{"formula": "Ni2RuAl3", "sg": "P-3m1", "xc": "LDA", "DOS within ~0.4 eV of EF [states/eV per atom]": 0.488, "Γ-point frequency of the computational cell's topmost phonon branch [cm⁻¹]": 378.6, "mixing energy relative to RuAl and NiAl in the Pm-3m structure [meV per atom]": 5.920}